Simulation summary

## ZnTiO3 (space group Cmc21)
PET-MAD-S 1.6 (machine-learned potential) results
volume per atom: 10.5 Å³/atom

## Ba4SnGeSeS7 (space group P1)
PBEsol+D3(BJ) results
remark: doubtful: it includes the strain energy of another functional's geometry
E_f: -1.57 eV atom⁻¹

## AgLuFr2Br6 (space group Fm-3m)
OFR2 results
E_f: -1.80 eV atom⁻¹

## Ni3PdIn8 (space group Pm-3m)
PBEsol+DMFT results
long-time d-shell moment in the paramagnet (maximum over sites): 0.051 μ_B
maximum equal-time d-shell moment: 0.947 μ_B
quasiparticle mass renormalisation: 1.109

## Sr2As2O2TeSe2 (space group C2/m)
HSE06 results
computed energy gap: 1.18 eV

## Y4Lu (space group I4/m)
PBEsol results
B0: 43 GPa

## ZrTiCN (space group R3m)
HSE06 results
average DOS within approximately ±0.2 eV of the Fermi level: 0.232 states/eV per atom
mean Fermi speed: 8.264 10⁵ m/s

## ilmenite-type ZnSiO3 (space group R-3)
evGW@r2SCAN results
computed Eg^dir: 7.590 eV

## Ga6N5P (space group P31m), on the lattice of Al6N5P
HSE06 results
computed energy gap: 3.01 eV

## ordered Al0.2Ga0.8N (space group I4/m)
PET-OMAD-S+D3(BJ) (machine-learned potential) results
remark: without LO-TO splitting
maximum zone-center phonon frequency (no LO-TO splitting): 619 cm^-1

## Sn3NbS2Se6 (space group P3m1)
r2SCAN+D3(BJ)+SOC results
E_f: -0.37 eV atom⁻¹

## TiW2Ta3 (space group P3m1)
EAM (force field) results
Hill-averaged shear modulus GH: 83.84 GPa
VRH Young's modulus: 220.6 GPa
elastic constant C11: 328.8 GPa
elastic constant C12: 145.5 GPa
elastic constant C13: 127.8 GPa
elastic constant C33: 335.1 GPa